Computed values

gaseous MoCp (name: (cyclopentadienyl)molybdenum) was studied in PBE0-D3(BJ)//ωB97X-D3(BJ), where its adiabatic electron affinity equals 0.97 eV.
Within ωB97M-V//ωB97X-D3(BJ), gaseous ZrO (name: zirconium monoxide) (remark: a ground state's spin is unsure; spin-contaminated) is found to have an adiabatic electron affinity of 1.12 eV.
Within PBE0-D3(BJ)//ωB97X-D3(BJ), gaseous MgCp(vinyl) (name: (cyclopentadienyl)(vinyl)magnesium) (remark: not checked against measurements; the ion is at best metastable) is found to have an adiabatic electron affinity of 0.04 eV and a VDE of the anion of 0.56 eV.
Within B2GP-PLYP-D3(BJ)//ωB97X-D3(BJ), gaseous Mo(iPrCp) (name: (isopropylcyclopentadienyl)molybdenum) (remark: this method's mean absolute error is over its lab check's limit) is found to have an adiabatic electron affinity of 0.95 eV.
gaseous FeBr(CO)3 (name: bromotricarbonyliron) was studied in CCSD(T)//ωB97X-D3(BJ) (remark: not checked against measurements; a ground state's spin is unsure; spin-contaminated), where its adiabatic electron affinity equals 2.78 eV.
Within ωB97M-V//ωB97X-D3(BJ), gaseous La(SiMe3)Cl (name: chloro(trimethylsilyl)lanthanum) (remark: not checked against measurements) is found to have an adiabatic electron affinity of 1.18 eV.
gaseous SbH(iPr)2 (name: hydridodiisopropylantimony) was studied in B2GP-PLYP-D3(BJ)//ωB97X-D3(BJ) (remark: not checked against measurements; the ion is at best metastable), where its adiabatic electron affinity equals -0.69 eV and its VDE of the anion equals 0.33 eV.